Calculated properties

MnCoSi2 (P21, no. 4), pair: Co Mn | a learned potential, in random cells that it relaxed and DFT didn't | ordering energy by a learned potential, in cells that it relaxed and DFT didn't -4 meV per atom
Ra4Ta4O11 (P4/mmm, no. 123) | r2SCAN+DMFT at 600 K, paramagnetic | mass enhancement by DMFT 1.21 | instantaneous local moment by DMFT 1.48 μB | paramagnet's gap by DMFT 0.0 eV
chalcopyrite ZnSiAs2 (I-42d, no. 122) | DFT-r2SCAN | electron mass in the lightest direction 0.31 mₑ | electron mass in the heaviest direction 0.50 mₑ | electrons' distance to the next band at their edge 0.23 eV | electrons' least distance to the next band, among the states near their edge 0.14 eV | distance from the electrons' edge to the other spin's 0.00 eV | hole mass in the lightest direction 0.29 mₑ
Sr2HfRuO6 (I4/m, no. 87) | DFT-r2SCAN | density 7.10 g/cm³ | energy above competing phases 8 meV/atom | cohesive energy 6.17 eV/atom | states at Fermi level 0.28 per eV per atom
jadeite (NaAlSi2O6) (C2/c, no. 15) | DFT-HSE06 | calculated least direct gap 7.43 eV
Ga3Te (R-3m, no. 166) | r2SCAN+rVV10 | volume 22.0 Å³ per atom
NaAgF4 (I4/mcm, no. 140) | DFT-r2SCAN | calculated band gap 1.81 eV
TaCuAl (Amm2), (001) surface | DFT-r2SCAN | surface energy 2.55 J/m²